With r2SCAN+SOC, we obtain for the point defect Sn_Si⁰ in SnGeSi [P-3m1] (24-atom cell) a density of states within about 0.4 eV of the Fermi level of 0.189 states/eV per atom. With HISS, we obtain for the point defect Cd_Mg (next to 9 Mg and 3 Zr) in Mg3Zr2 [R-3m] (16.7% Cd) a density of states within about 0.4 eV of the Fermi level of 0.453 states/eV per atom. With DFT-HSE06, we obtain for the point defect Zn_Al (site 1 of 2) in MnAl3 [I4/mmm] (1 in 27) a density of states within about 0.4 eV of the Fermi level of 0.354 states/eV per atom, a spin polarisation near the Fermi level of -1.37 %, a net spin moment of the cell of 25.59 μB and a largest spin moment on one atom of 3.488 μB. With DFT-HSE06, we obtain for the point defect Ag_Y in AlB2-type yttrium diboride (1 in 8) a density of states within about 0.4 eV of the Fermi level of 0.162 states/eV per atom. With DFT-PBEsol, we obtain for NaCd15O16 [Im-3m] a density of states within about 0.4 eV of the Fermi level of 0.439 states/eV per atom. With DFT-r2SCAN, we obtain for the point defect Vac_Al⁰ in MgV4AlC2 [P-6m2] (32-atom cell) a density of states within about 0.4 eV of the Fermi level of 0.659 states/eV per atom. Calculations on SrMgPtGa2 [C2] with DFT-HSE06 yield a density of states within about 0.4 eV of the Fermi level of 0.419 states/eV per atom. Calculations on the point defect Ag_Ni (site 1 of 5) in NbCrNi14 [P4/mmm] (1 in 28) with mBEEF yield a density of states within about 0.4 eV of the Fermi level of 0.830 states/eV per atom, a spin polarisation near the Fermi level of -28.12 %, a net spin moment of the cell of 14.84 μB and a largest spin moment on one atom of 2.461 μB. Calculations on Au substituting for Pt in Pt2CuAl2 [P4/mbm] (1 in 12) with DFT-PBEsol yield a density of states within about 0.4 eV of the Fermi level of 0.260 states/eV per atom. Calculations on the point defect Zn_Cu in Ba2CuO3 [Immm] (1 in 5) with AM05 yield a density of states within about 0.4 eV of the Fermi level of 0.139 states/eV per atom. With DFT (LDA), we obtain for the point defect Ge_As in La5In2As [I4/mcm] (1 in 4) a density of states within about 0.4 eV of the Fermi level of 0.978 states/eV per atom. Calculations on the point defect As_Si (next to 3 Ni and 6 Ta) in TaNiSi [P-62m] (16.7% As) with DFT-r2SCAN yield a density of states within about 0.4 eV of the Fermi level of 0.655 states/eV per atom. With MS-B86bl, we obtain for the point defect Mo_Ir⁰ in ZrTiMoIr [F-43m] (32-atom cell) a density of states within about 0.4 eV of the Fermi level of 0.764 states/eV per atom. With optB88-vdW, we obtain for the point defect Lu_Sn in IrSn [P-3m1] (1 in 18) a density of states within about 0.4 eV of the Fermi level of 0.444 states/eV per atom. Calculations on a neutral Mn-on-Ru antisite in MnRu2As [P4/mmm] (32-atom cell) with DFT-r2SCAN (remark: doubtful) yield a density of states within about 0.4 eV of the Fermi level of 0.535 states/eV per atom, a spin polarisation near the Fermi level of 53.80 %, a net spin moment of the cell of 28.38 μB and a largest spin moment on one atom of 3.679 μB. With DFT-PBEsol, we obtain for the point defect Al_Cu⁰ in Sc3Cu2Al [P4/mmm] (24-atom cell) a density of states within about 0.4 eV of the Fermi level of 0.739 states/eV per atom.